Formula  Case  Method  Remark  Isotropic hyperfine coupling constant of ¹⁷⁷Hf [MHz]  Axial part (A∥ − A_iso)/2 of the ¹⁷⁷Hf hyperfine tensor [MHz]
monoclinic HfO2  Ta_{Hf}–Sr_{Hf} center, charge -2, spin 1/2, about C1 symmetry, nucleus: Hf with 7 O at 2.05 to 2.23 Å, 3.4 Å from the atom with the most spin  DD-PBE0 on HSE06 geometries  hardly checked against measurements for such a metal; the isotropic part lacks core polarization  19.3  -0.34